Computed values

Hf2MnO3 (hafnium manganese oxide) (P-62c) | HSE06 | density of electronic states g(E) within roughly 0.4 eV on either side of the Fermi level 0.173 states/eV per atom | highest spin magnetic moment among all atomic sites 4.164 μB | ΔH_mix relative to HfO (P-62m) and MnO (P-62m) 23.13 meV per atom
Ru-Al compound Ru2Al3 (I4/mmm), gallium-for-ruthenium substitution, site fraction 1/18 | PBEsol | density of electronic states g(E) within roughly 0.4 eV on either side of the Fermi level 0.273 states/eV per atom